At the RPBE level, a 2D sheet of CaCdCl₄ shows a VBM depth below vacuum of 8.01 eV.
At the HSE06@PBE level, a 2D sheet of ordered W₀.₅Mo₀.₅S₂ shows a VBM depth below vacuum of 5.98 eV.
According to HSE03, a 2D sheet of ordered W₀.₅Mo₀.₅Se₁.₅Te₀.₅ (remark: doubtful) has a VBM depth below vacuum of 5.55 eV.
At the DFT-LDA level, a sheet of InGaSeTe (-1.2% biaxial strain in its plane) (remark: doubtful) shows a VBM depth below vacuum of 4.91 eV.